DFT results

SiH3 adsorbed on bare Mo(110), coverage 0.89 per nm², reacted: split into SiH (on Mo) and 2 × H (on Mo), 2 Si-H bonds opened by vdW-DF2 (remark: the same calculation in r2SCAN+rVV10 missed its lab check; other products may be lower) => reactive adsorption energy from the gas (negative if exothermic) -3.48 eV
CF₃COOH adsorbed on the α-cristobalite SiO₂ (101) surface with 2.4 OSiMe3 nm⁻² and 2.4 OH nm⁻², coverage 0.61 per nm², reacted: C3H4O2F3 (with CH3 from the surface, on Si) by rev-vdW-DF2//r²SCAN+rVV10 (remark: not checked against measurements; one of several forms of this termination; other products may be lower) => reactive adsorption energy from the gas (negative if exothermic) -1.49 eV
NF₃/TiN(111) (Ti-terminated, clean), coverage 1.08 per nm², reacted: split into N (on Ti) and 3 × F (on Ti), 3 F-N bonds opened by vdW-DF2 (remark: the same calculation in r2SCAN+rVV10 missed its lab check; other products may be lower) => reactive adsorption energy from the gas (negative if exothermic) -18.06 eV
AlMe3 adsorbed on InP(100)-(2×2), ending in P dimers with one H each, coverage 0.72 per nm², reacted: split into AlC2H6 (on P) and CH3 (on P), 1 Al-C bond opened by rev-vdW-DF2//r²SCAN+rVV10 (remark: not checked against measurements; counts from the monomer, though the vapour can be largely dimers; other products may be lower) => reactive adsorption energy from the gas (negative if exothermic) -1.91 eV
EtSH adsorbed on fluorinated bixbyite Y2O3(111), with 3.1 bridging F per nm², coverage 0.52 per nm², reacted: split into C2H5S (on Y) and H (on O), 1 S-H bond opened by ωB97M-V//r²SCAN+rVV10 (remark: not checked against measurements; other products may be lower) => reactive adsorption energy from the gas (negative if exothermic) -1.97 eV
Cl₂ on a hydroxylated hexagonal La₂O₃(0001) slab with 10.0 surface OH per nm², coverage 0.83 per nm², reacted: split into 2 × Cl (on La), 1 Cl-Cl bond opened by rev-vdW-DF2//r²SCAN+rVV10 (remark: not checked against measurements; one of several forms of this termination; the surface is metastable, as it has a lower form; other products may be lower) => reactive adsorption energy from the gas (negative if exothermic) -1.83 eV
Ti(0001) with adsorbed HF and no other surface species or termination layer, coverage 0.84 per nm², reacted: split into F (on Ti) and H (on Ti), 1 F-H bond opened by r²SCAN+rVV10 (remark: this method missed its lab check; the slab's magnetism is unchecked; the slab's magnetism is probably much exaggerated) => reactive adsorption energy from the gas (negative if exothermic) -4.11 eV
XeF₂ on Ge(100)-(2×1) with each dimer atom capped by a single H, coverage 0.78 per nm², reacted: split into Xe (unbound) and 2 × F (on Ge), 2 Xe-F bonds opened by rev-vdW-DF2//r²SCAN+rVV10 (remark: not checked against measurements; other products may be lower) => reactive adsorption energy from the gas (negative if exothermic) -4.78 eV
trisilylamine adsorbed on bare NiAl(110), coverage 1.08 per nm², reacted: split into Si3NH7 (on Al and Ni) and 2 × H (on Ni), 2 Si-H bonds opened by r²SCAN+rVV10 (remark: this method missed its lab check; other products may be lower) => reactive adsorption energy from the gas (negative if exothermic) -2.62 eV
SiH2(NHtBu)2 adsorbed on Ru(0001), with a quarter layer of O in hcp hollows (2×2), coverage 0.57 per nm², reacted: split into SiC8H20N2 (on O and Ru) and 2 × H (on Ru), 2 Si-H bonds opened by r²SCAN+rVV10 (remark: not checked against measurements; other products may be lower) => reactive adsorption energy from the gas (negative if exothermic) -3.56 eV
SiMe3Cl adsorbed on amorphous InGaZnO4 with 6.9 OH per nm², coverage 0.86 per nm², reacted: split into SiC3H9 (on O) and Cl (on In), 1 Si-Cl bond opened by r²SCAN+rVV10 (remark: not checked against measurements; one small patch, and a learned potential made the glass; the surface is metastable, as it has a lower form; other products may be lower) => reactive adsorption energy from the gas (negative if exothermic) -1.83 eV
SiHCl₃ on fluorinated wurtzite ZnO(10-10), surface F density 11.9 × 10¹⁴ cm⁻², coverage 0.75 per nm², reacted: split into SiHCl2 (on O) and Cl (on Zn), 1 Si-Cl bond opened by r²SCAN+rVV10 (remark: not checked against measurements; the surface is metastable, as it has a lower form; other products may be lower) => reactive adsorption energy from the gas (negative if exothermic) -1.78 eV
AlHMe2 adsorbed on hydroxylated anatase TiO2(001), with 4.7 terminal OH per nm², coverage 0.78 per nm², reacted: split into AlCH3 (on O) and CH4 (unbound), 1 Al-H and 1 Al-C bonds opened and 1 C-H bond formed by RPBE-D3//r²SCAN+rVV10 (remark: not checked against measurements; electrons probably enter the slab's conduction band, so it's sensitive to the cell and method; the real surface's reconstruction is left out; counts from the monomer, though the vapour can be largely dimers; other products may be lower) => reactive adsorption energy from the gas (negative if exothermic) -2.57 eV
Ta(NtBu)(NEt2)3 adsorbed on amorphous Al2O3 with 7.2 OH per nm², coverage 0.45 per nm², reacted: TaC16H41N4 (with H2 from the surface, on O) by ωB97M-V//r²SCAN+rVV10 (remark: not checked against measurements; one small patch, and a learned potential made the glass; the surface is metastable, as it has a lower form; other products may be lower) => reactive adsorption energy from the gas (negative if exothermic) -2.30 eV
Hf(NEtMe)4 adsorbed on hydroxylated monoclinic ZrO2(-111), with 4.5 bridging OH per nm², coverage 0.75 per nm², reacted: HfC12H33N4 (with H from the surface, on O and Zr) by r²SCAN+rVV10 (remark: not checked against measurements; other products may be lower) => reactive adsorption energy from the gas (negative if exothermic) -2.57 eV
TaCl5 adsorbed on bare NiSi(010), in the setting Pnma, whose b is the shortest axis, coverage 0.89 per nm², reacted: split into TaCl3 (on Ni and Si) and 2 × Cl (on Si), 2 Ta-Cl bonds opened by r²SCAN+rVV10 (remark: not checked against measurements; the thin slab distorts; the surface is metastable, as it has a lower form; other products may be lower) => reactive adsorption energy from the gas (negative if exothermic) -3.23 eV
TiCl₄ on the (111) face of fluorinated bixbyite In₂O₃ with 10.1 F/nm², coverage 0.56 per nm², reacted: TiFCl4 (with F from the surface, on In and O) by r²SCAN+rVV10 (remark: not checked against measurements; one of several forms of this termination; other products may be lower) => reactive adsorption energy from the gas (negative if exothermic) -1.98 eV
Rh(111) with adsorbed H₂Se and no other surface species or termination layer, coverage 1.01 per nm², reacted: split into Se (on Rh) and 2 × H (on Rh), 2 Se-H bonds opened by rev-vdW-DF2 (remark: the same calculation in r2SCAN+rVV10 missed its lab check; other products may be lower) => reactive adsorption energy from the gas (negative if exothermic) -3.73 eV
atomic F adsorbed on diamond(111), with one H on each top C atom, coverage 1.14 per nm², reacted: HF (with H from the surface, unbound) by HSE06-D3//r²SCAN+rVV10 (remark: not checked against measurements; other products may be lower) => reactive adsorption energy from the gas (negative if exothermic) -1.91 eV
clean TaC(100) with adsorbed HF, coverage 0.78 per nm², reacted: split into F (on Ta) and H (on Ta), 1 F-H bond opened by rev-vdW-DF2 (remark: the same calculation in r2SCAN+rVV10 missed its lab check; other products may be lower) => reactive adsorption energy from the gas (negative if exothermic) -1.58 eV
HBr adsorbed on Si(100)-(2×1) with one NH₂ and one H per dimer, all NH₂ on the same side of the row, coverage 0.85 per nm², reacted: split into Br (unbound) and H (on N), 1 Br-H bond opened by RPBE-D3//r²SCAN+rVV10 (remark: not checked against measurements; other products may be lower) => reactive adsorption energy from the gas (negative if exothermic) -0.99 eV
W(110) with adsorbed InCl₃ and no other surface species or termination layer, coverage 0.88 per nm², reacted: split into In (on W) and 3 × Cl (on W), 3 In-Cl bonds opened by r²SCAN+rVV10 (remark: this method missed its lab check; counts from the monomer, though the vapour can be largely dimers) => reactive adsorption energy from the gas (negative if exothermic) -6.03 eV
Al(111) with adsorbed Cl₂ and no other surface species or termination layer, coverage 0.91 per nm², reacted: split into 2 × Cl (on Al), 1 Cl-Cl bond opened by vdW-DF2 (remark: the same calculation in r2SCAN+rVV10 missed its lab check) => reactive adsorption energy from the gas (negative if exothermic) -4.66 eV
SiMe3Cl adsorbed on bare β-Si3N4(0001), coverage 0.67 per nm², reacted: split into SiC3H8 (on N and Si), H (on N) and Cl (on Si), 1 Si-Cl and 1 C-H bonds opened by rev-vdW-DF2//r²SCAN+rVV10 (remark: not checked against measurements; the surface is metastable, as it has a lower form; other products may be lower) => reactive adsorption energy from the gas (negative if exothermic) -4.33 eV